Calculated properties

Cu2MnTe2 (P-3m1) by r²SCAN → max. atomic moment 4.44 Bohr magnetons, saturation magnetization 0.00 T, magnetic energy difference ΔE = E_other − EFM (lowest-energy other order) -17 meV per magnetic atom
CrO2 (Pnma) by r²SCAN → max. atomic moment 1.80 Bohr magnetons, saturation magnetization 0.75 T, absolute spin polarisation at the Fermi level 100 %, magnetic energy difference ΔE = E_other − EFM (lowest-energy other order) 54 meV per magnetic atom; vs expt.: CrO2 (rutile, P42/mnm): saturation magnetisation 0.615 T (293 K)
Sc3Se (Pnma), (031) surface by r²SCAN (remark: on (031), next to Sc) → activation barrier Ea for NH3(ads) dissociation calculated with the r2SCAN functional 0.45 eV, transition-state energy ETS for dissociative adsorption of NH3 (r²SCAN) -0.704 eV, r2SCAN dissociative adsorption energy of NH3 (adjacent fragments) -3.36 eV
pinchite (Hg5O4Cl2), interstitial H (H_i) by a hydrogen-like model (on r2SCAN's band mass) (remark: a hydrogen-like estimate) → DD-RSH-CAM energy separation between the deepest defect level and the nearer of the VBM and CBM 0.01 eV, interstitial H donor level below the CBM (DD-RSH-CAM) 0.01 eV